Computed values

## Si2N2O [Cmc21], (010) surface, 8.3 Å film
DFT (PBE) results
valence band maximum below the vacuum level: 6.54 eV

## In$_{3}$Sn [Cm, #8], (0 1 0) face, 8.3 Å film
DFT (PBEsol) results
E$_{vac}$ − E$_{F}$: 4.17 eV

## Ga$_{2}$AlP$_{3}$ [I$\bar{4}$m2, #119], (1 0 0) face, 7.7 Å film
HSE06@PBE results
calculated E$_{gap}$: 2.00 eV

## In$_{2}$Al$_{2}$P$_{3}$As [Pmm2, #25]
AM05 results
calculated largest energy gap near the Fermi level: 1.318 eV
calculated electronic gap between occupied and empty levels: 1.318 eV

## In$_{7}$Bi [P$\bar{6}$m2, #187], neutral In vacancy (site 2 of 3), 24-atom cell, In-rich
r2SCAN meta-GGA results
remark: doubtful: it includes the strain energy of another functional's geometry
E$_{f}$: 0.08 eV

## HfZrH4 [C2/m], neutral Zr vacancy, 24-atom cell, from the pure elements
RPBE results
remark: doubtful: it includes the strain energy of another functional's geometry
E$_{f}$: 2.20 eV

## ilmenite-type MgSiO$_{3}$
rSCAN results
remark: doubtful: it includes the strain energy of another functional's geometry
formation energy from the elements: -2.93 eV/atom
measured: formation enthalpy -1509 kJ/mol (akimotoite, 298 K)

## CaSrO$_{4}$ [I422, #97], (1 0 0) face, 7.3 Å film
DFT (PBE) results
remark: doubtful: it includes the strain energy of another functional's geometry
surface energy γ: 0.90 J m-2